[PBE0-D3(BJ)] gaseous W(CO)5(PF3): dipole moment = 0.07 D, HOMO energy = -7.30 eV, calculated HOMO-LUMO gap = 5.30 eV, zero-point energy = 138.0 kJ/mol, standard entropy at 298 K = 564 J/(mol K), harmonic wavenumber of the strongest infrared band = 2088 cm-1